Formula & System & Method & Remark & Infrared intensity per cell for polarization perpendicular to the surface [km/mol] \\
\hline
otherwise H-passivated (110) surface of Si & band of the scissor of SiH2 bonded to Cl and Ge (one mode per cell) at the reacting site before the step SiH2Cl* → SiH* + HCl(g) (at two bonded surface atoms (Ge-SiH2Cl and Ge-H)), 1.3 nm² surface cell & rev-vdW-DF2 & not checked against measurements & 5.2 \\